We ran r²SCAN on Sr2Pt3AgGe4 (P-4m2) and found that its states at the Fermi level is 0.42 per eV per atom.